{"formula": "unsupported (101) nanosheet comprising 5 cationic layers of t-ZrO2 (P42/nmc)", "case": "ε∥ = +1.5% (biaxial), both faces clean, (hkl) in the 3.6 × 3.6 × 5.2 Å setting", "xc": "one-shot HSE06 on r2SCAN+rVV10 orbitals and geometries", "remark": "not checked against measurements", "energy of the equally strained crystal that it was cut from relative to the bulk monoclinic (P21/c) phase without strain [meV per cation]": 108.2}
{"formula": "free-standing Hf0.5Zr0.5O2 slab (parent phase: non-polar orthorhombic Pbcn, orientation: (111), cation layers: 5)", "case": "orientation given for a 4.9 Å × 5.7 Å × 5.2 Å cell, alternating hafnium and zirconium planes, biaxial strain ε = +3%, bare surfaces", "xc": "LDA on r2SCAN+rVV10 geometries", "remark": "not checked against measurements", "energy of the equally strained crystal that it was cut from relative to the bulk monoclinic (P21/c) phase without strain [meV per cation]": 285.0}
{"formula": "unsupported (110) nanosheet comprising 6 cationic layers of t-HfO2 (P42/nmc)", "case": "clean surfaces, relaxed under symmetry constraints at biaxial strain ε = +3%, indices of the 3.6 × 3.6 × 5.2 Å bulk cell", "xc": "HSE06 on r2SCAN+rVV10 geometries", "remark": "not checked against measurements", "energy of the equally strained crystal that it was cut from relative to the bulk monoclinic (P21/c) phase without strain [meV per cation]": 223.6}